Calculated properties

According to B2GP-PLYP-D3(BJ)//ωB97X-D3(BJ), the gas-phase dissociative electron attachment e⁻ + PtOCl → PtCl + O⁻ (remark: not checked against measurements; a ground state's spin is unsure) has a thermochemical threshold at 0 K of 2.50 eV.

At the transition-state theory on PBE0-D3(BJ) level, the gas-phase reaction AlEt2Cl + HF → AlEtFCl + C2H6 (remark: not checked against measurements; the reactants first form a complex; the barrier from the reactants' complex may be much higher) shows a log10 of the pseudo-first-order rate constant in s⁻¹ at 100 Pa of co-reactant and 200 °C of 5.4, a log10 of the pseudo-first-order rate constant in s⁻¹ at 100 Pa of co-reactant and 300 °C of 4.9 and a log10 of the pseudo-first-order rate constant in s⁻¹ at 100 Pa of co-reactant and 400 °C of 4.6.

At the r2SCAN+rVV10 level, the etch step SF6(g) → F (on 2 Cu) + F (on 3 Cu) + SF4 (on 1 Cu), where the SF4 is held only through its F, with no bond from its S to the surface (SF6 breaking its S-F bond) on adsorbate-free Cu(111) (0.88 nm² cell) (remark: a structure isn't fully relaxed) shows a QTAIM charge of the reacting Cu atom in the transition state of 0.11 e, a QTAIM charge of the reacting S atom in the transition state of 3.23 e and a QTAIM charge of the reacting F atom in the transition state of -0.60 e.

According to HSE06-D3(BJ)//r2SCAN+rVV10, an inhibitor layer of iodoethane (bound by EtI + H* → C2H5* + HI) on amorphous Si₃N₄ surface with 4.3 NH₂ nm⁻² and 4.3 NH nm⁻² (1.16 nm² cell) (remark: r2SCAN+rVV10 missed its lab check on layers' densities and losses; one patch of a glass that a learned potential made; the full layer is unfavourable at 200 °C and 100 Pa; the slab has a lower form; this layer may not form) has a reaction energy per added molecule from 4.3 to 5.2 per nm² of 0.43 eV and a reaction energy per added molecule from 5.2 to 6 per nm² of 0.74 eV.

According to transition-state theory with Eckart tunneling on ωB97M-V//ωB97X-D3(BJ), the gas-phase abstraction MoOF4 + CH3 → MoOF3 + CH3F (remark: not checked against measurements) has a log10 of the per-collision reaction probability at 100 °C in the high-pressure limit of -9.0, a log10 of the per-collision reaction probability at 200 °C in the high-pressure limit of -7.8, a log10 of the per-collision reaction probability at 300 °C in the high-pressure limit of -6.9 and a log10 of the per-collision reaction probability at 400 °C in the high-pressure limit of -6.4.

At the ωB97X-D3(BJ) level, the transition state of the gas-phase ligand exchange Ni(acac)2 + AlH3 → NiH(acac) + AlH2(acac) (triplet path, step 2 of 2; acac: acetylacetonate) shows a distance between the Al and O atoms that become bonded in the reaction of 1.79 angstrom and a Mayer bond order (MBO) of the Al–O bond created during the reaction of 0.93.

According to HSE06, a Ru vacancy in a stack of amorphous SiO2 between Ru(0001) electrodes with 1.1 more O per nm² (4.2 Å inside the electrode from interface 1, at a site bonded to 12 Ru, 10.5×10¹³ per cm²) (remark: one site in one model; run without spin; a hybrid's energy for a metal is a doubtful reference; not checked against measurements) has a formation energy at the electrode's Fermi level (against hcp Ru) of 3.02 eV.

At the PBE0-D3(BJ)//ωB97X-D3(BJ) level, gaseous SiBr (name: bromosilylidyne radical) shows an adiabatic ionisation potential (AIP) of 7.39 eV.

According to PBEsol ΔSCF on r2SCAN geometries, a Ti atom (bonded to 5 N at 2.03 to 2.14 Å; 2.1 Å from the defect's centre; in the electrode's outer plane) at an O vacancy (2.0 Å into the amorphous HfO2 from the electrode's outer plane) in a stack of amorphous HfO₂ layer between (001)-oriented TiN electrodes (remark: atoms' shifts narrowly missed their lab check; one small model of the interface; the stack has a lower, rebuilt form) has a Fermi-level-referenced Ti 2p3/2 binding energy (calibrated with one measured line) of 455.21 eV, a Ti 2p XPS chemical shift from the mean line of the electrode interior in the defect-free stack of -0.40 eV, an initial-state component of the Ti 2p binding-energy shift, referenced to the average peak position inside the electrode in the defect-free structure of -0.51 eV and a Ti 2p CLS, final-state part (ref. electrode interior mean, no defect) of 0.11 eV.

According to LAK on r2SCAN geometries, an O atom (bonded to 3 In and 1 Zn at 1.99 to 2.31 Å) in amorphous indium gallium zinc oxide with an atomic ratio of In:Ga:Zn = 5:1:3 (defect-free, quenched sample 2) (remark: such values missed their lab check; a learned potential made the glass) has a ¹⁷O quadrupole coupling C_Q (eQV_zz/h) of 1.85 MHz.

According to ωB97M-V with measured sublimation enthalpies and rev-vdW-DF2's formation energy of the solid, the reaction TaI5(g) + 7/3 [AlCl3]2(g) + 7 H2(g) → Al3Ta(s) + 5/3 AlI3(g) + 14 HCl(g) (remark: this method missed its lab check) has a change in enthalpy on reaction, ΔH, at 298 K of 14.26 eV.

At the DD-PBE0 level, amorphous gallium zinc oxide (Ga:Zn = 5:1 in atomic ratio) with interstitial oxygen (at a site where it rests at charge 0 as a peroxide ion, with O bonded to Ga at 2.00 Å, Zn at 2.32 Å, and O bonded to Ga at 1.89 Å, Ga at 1.93 Å, Fermi level at the conduction band minimum, against ½O2) (remark: a learned potential made the glass; not checked against measurements, and a related check on crystals missed; a single hole may be bound too weakly; one site in one model) shows a formation energy in charge state -1 of -0.51 eV.